Crystal & Space group & System & Method & Remark & Result & experiment \\
\hline
cadmium (Cd) & I4/mmm & - & DFT (PBE) & - & density of states within about 0.2 eV of the Fermi level 0.321 states/eV per atom; mean Fermi velocity 13.80 10⁵ m/s & - \\
ReSeTe & P-3m1 & - & rVV10 & - & energy of formation 0.1 eV per atom & - \\
stannite Cu2HgSiTe4 & I-42m & -1.2% biaxial strain in the (001) plane & DFT (PBEsol) & without LO-TO splitting & top optical phonon 355 cm⁻¹ & - \\
beta-silicon nitride & - & -0.5% uniaxial strain along [0001] & SevenNet-l3i5 (machine-learned potential) & - & energy relative to the unstrained cell 0.385 meV/atom; uniaxial stress, positive in tension -2.334 GPa & - \\
Mg3Zn2O5 & I4/mmm & at 5 GPa & PET-OMat-S (machine-learned potential) & - & volume 10 Å³ per atom & - \\
O6SnSr2Ti & P4/m & -2.25% biaxial strain in the (110) plane & PET-OMat-S (machine-learned potential) & - & volume 13 Å³ per atom & - \\
Sc2InGaO6 & R3 & +2% biaxial strain in the (11-20) plane & DFT (PBEsol) & - & mean electron mass 0.46 electron masses & - \\
CoAlO3 & R-3 & at 3 GPa & DFT (PBE) & doubtful & hole mass (harmonic mean over directions) 4.260 m_e & - \\
cubic ClCsO4 & - & +1% uniaxial strain along [110] & GW (G₀W₀@PBE) & - & theoretical smallest direct gap 8.524 eV & - \\
CuKN2V & P-4m2 & -1% uniaxial strain along [110] & DFT (PBEsol) & - & theoretical band gap 0.0 eV & - \\
cubic barium titanate & - & +2.25% shear strain between [001] and [110] & GLLB-SC & doubtful & hole mass (harmonic mean over directions) 0.759 m_e & - \\
GaN3ScY & P3m1 & -0.75% biaxial strain in the (0001) plane & DFT (PBE) & - & mean electron mass 0.36 electron masses & - \\
CuAu-I-type GaSb0.5As0.5 & - & - & PET-MAD-S 1.6 (machine-learned potential) & without LO-TO splitting & top optical phonon 246 cm⁻¹ & - \\
BST50 (BaSrTi2O6) & Fm-3m & - & PBE0 & - & theoretical band gap 3.9 eV & Ba0.5Sr0.5TiO3 (alloy, Pm-3m): optical gap 3.2 eV (film, spin-coated at 8000 rpm on Si, annealed at 850 C, Tauc plot from reflectance) \\
ordered GaAs0.25Sb0.75 & R3m & on the lattice of In4AsSb3 & DFT (PBE) & doubtful & density of states within about 0.2 eV of the Fermi level 0.096 states/eV per atom & - \\
ordered Zr0.25Ti0.75O2 & P-4m2 & -2.4% biaxial strain in the (110) plane & r2SCAN meta-GGA & - & lattice constant a 3.850 Å; lattice constant c 9.656 Å; density 4.215 g/cm³; mean distance to the nearest neighbour 1.959 Å; shortest distance from Ti to its first shell of neighbours 1.944 Å; longest distance from Ti to its first shell of neighbours 1.971 Å & - \\
hcp Pd & P63/mmc & - & PET-MAD-S 1.6 (machine-learned potential) & - & elastic constant C44 34.91 GPa; Poisson's ratio (Hill average) 0.395; longitudinal speed of sound in a polycrystal 4.327 km/s; transverse speed of sound in a polycrystal 1.805 km/s; elastic Debye temperature 246.4 K & Pd (fcc, Fm-3m): Poisson's ratio 0.39, longitudinal speed of sound 4540 m/s (293 K), transverse speed of sound 1900 m/s, Debye temperature 274 K \\
GeSi13 & Cm & - & MACE-MPA-0 (machine-learned potential) & - & bulk modulus 85 GPa & - \\
ordered GaAs0.8Sb0.2 & R3m & -2% biaxial strain in the (10-10) plane & DFT (PBE) & - & energy relative to the unstrained cell 7.989 meV/atom; mean in-plane stress, positive in tension -2.541 GPa & - \\
BaO6PbTi2 & P4mm & - & revTPSS & doubtful: it includes the strain energy of another functional's geometry & energy of formation -2.7 eV per atom & - \\
Rb2Sn2H5Br & P4/mmm & at 3 GPa & PET-OMAD-S (machine-learned potential) & - & volume 19 Å³ per atom & - \\
Janus SSeSn & - & - & PBE+D3(BJ) & - & volume 24 Å³ per atom & - \\
Ag3Au & Cmmm & - & DFT-LDA & - & energy of formation 0.0 eV per atom & - \\
rock salt zirconium nitride & Fm-3m & +2.4% biaxial strain in the (001) plane & PET-OMAD-S (machine-learned potential) & - & lowest optical phonon at the zone centre (negative if imaginary) 436.0 cm⁻¹ & - \\
LaNiO3 & Pm-3m & - & LDA+U & - & density of states within about 0.2 eV of the Fermi level 0.232 states/eV per atom & - \\
Al5Zn2 & C2/m & +3% biaxial strain in the (001) plane, other dimensions held & r2SCAN meta-GGA & - & density of states within about 0.2 eV of the Fermi level 0.352 states/eV per atom; mean in-plane stress, positive in tension 5.281 GPa & - \\
MoSi6W2 & C222 & at 4 GPa & MACE-MPA-0 (machine-learned potential) & - & volume 13 Å³ per atom & - \\
Ag2GePbSe4 & I-4 & +2% uniaxial strain along [110], other dimensions held & DFT (PBE) & - & energy relative to the unstrained cell 1.724 meV/atom; uniaxial stress, positive in tension 0.955 GPa & - \\
HO3Ta & R-3c & - & r2SCAN meta-GGA & - & volume 9 Å³ per atom & - \\
Mn2O6Te & P42/mnm & -2% uniaxial strain along [110] & DFT (PBEsol) & - & mean transverse strain 0.319 % & - \\
LuNbO6Sr2 & Amm2 & - & DFT-LDA & - & density 6.506 g/cm³; mean distance to the nearest neighbour 2.068 Å; lattice constant a 7.987 Å; lattice constant b 5.829 Å; lattice constant c 5.911 Å; mean distance from the Lu site to its 6 nearest neighbours 2.104 Å & - \\
Cu2In2SSe3 & C2 & +3% biaxial strain in the (100) plane & PET-MAD-S 1.6 (machine-learned potential) & - & volume 24 Å³ per atom & - \\